First-principles data

| Formula | Functional | Cl adsorption energy from a machine-learned potential (structure relaxed with the same potential) [eV] | MLIP adsorption energy of OH (MLIP-relaxed structure) [eV] | ΔE_Cl* − ΔE_OH* (ML potential, structure optimized with the same potential) [eV] |
|---|---|---|---|---|
| Heusler Ni₂TiAl(110) surface | learned potential, on a structure that it relaxed and DFT didn't | -2.30 | -1.46 | -0.84 |